DFT results

compound & symmetry & theory & modulus of rigidity (G) [GPa] & Young's modulus (Y) [GPa] & Poisson's ratio (μ) & ρ [g/cc] & B [GPa] & universal anisotropy \\
\hline
PtNi3Ca2As4 & P-4m2, No. 115 & DFT (r2SCAN) & 33.8 & 92.3 & 0.36 & 7.41 & 112 & 0.31 \\